DFT results

[DFT-PBE] hexagonal cadmium selenide: electron effective mass = 0.06 mₑ; vs experimental value: electron mass 0.13 m_e (mean value)
[DFT-PBE] NbWCN in Pmma, -4.5% biaxial strain in the (001) plane: calculated E_gap = 0.00 eV
[MS2] AgCu in P4/mmm, +3% uniaxial strain along [001], other dimensions held: electronic DOS in a window of about ±0.2 eV centered on the Fermi energy = 0.279 states/eV per atom, Fermi-surface average of v_F = 10.13 10⁵ m/s
[rev-vdW-DF2] Ge4SSe3 in Pm: electron effective mass = 0.24 mₑ
[MACE-MPA-0 (machine-learned potential)] Ge2SnN4 in P21/m: cell volume per atom = 14.1 A^3/atom
[PBE+D3] ordered Sn0.5Ge0.5 in Pmma: cell volume per atom = 29.8 A^3/atom
[HSE06@PBE] ordered Ge0.25Si0.75O2 in C2, +1% biaxial strain in the (001) plane: calculated E_gap = 6.53 eV
[SevenNet-0 (machine-learned potential)] NiPt in R-3m, -1% biaxial strain in the (0001) plane: strain energy per atom = 3.816 meV per atom, mean in-plane stress (negative in compression) = -4.638 GPa